Sr$_2$RuGa (R3m), Al dopant on a Ga site, doped with 14.3% aluminum by OFR2 -> N(E) within ~0.4 eV of E$_F$ 0.689 states/eV per atom
IrO2 (Pa-3), Se substituting for Ir, 25% Se by vdW-DF3-opt1 -> N(E) within ~0.4 eV of E$_F$ 0.551 states/eV per atom
Mg$_{12}$In$_3$Ga (P4/mmm), Au dopant on a Mg site (site 4 of 5), substituted fraction x = 1/48 by MS-B86bl -> N(E) within ~0.4 eV of E$_F$ 0.373 states/eV per atom
HfTi$_2$N (Cmmm) by GGA-PBEsol -> N(E) within ~0.4 eV of E$_F$ 0.541 states/eV per atom
IrCoPt (I4mm), Ni dopant on an Ir site, substituted fraction x = 1/18 by r2SCAN+rVV10 -> N(E) within ~0.4 eV of E$_F$ 1.000 states/eV per atom, spin polarisation in the vicinity of the Fermi level -1.95 %, maximum atom-resolved spin moment 2.123 Bohr magnetons
NbNiAl$_2$ (P4/mmm), Si dopant on an Al site, substituted fraction x = 1/16 by HSE -> N(E) within ~0.4 eV of E$_F$ 0.277 states/eV per atom
SrYSb (I4/mmm) by GAM -> N(E) within ~0.4 eV of E$_F$ 1.008 states/eV per atom, G$_{VRH}$ 20.45 GPa, isotropic Young's modulus in the Voigt–Reuss–Hill (VRH) scheme 51.19 GPa, C$_{11}$ 55.86 GPa, C$_{12}$ 25.98 GPa, C$_{13}$ 21.48 GPa
Hf$_5$Si$_3$ (P6$_3$/mcm) by optB88-vdW -> N(E) within ~0.4 eV of E$_F$ 0.480 states/eV per atom
Nb$_3$Ru$_4$Al (P4/mmm), neutral Al on the Nb site (14-fold site), 32-atom host supercell by HISS -> N(E) within ~0.4 eV of E$_F$ 0.441 states/eV per atom
NbWPd2Si2 (P21/m), Pt substituting for Pd (site 1 of 2), 1 in 8 by r²SCAN -> N(E) within ~0.4 eV of E$_F$ 0.457 states/eV per atom
ZrTiPd (I4mm), Sc dopant on a Ti site, substituted fraction x = 1/9 by r2SCAN-L -> N(E) within ~0.4 eV of E$_F$ 0.816 states/eV per atom
RhPd$_3$Ge$_4$ (Pm), neutral vacancy on the Rh sublattice, 32-atom host supercell by rev-vdW-DF2 -> N(E) within ~0.4 eV of E$_F$ 0.290 states/eV per atom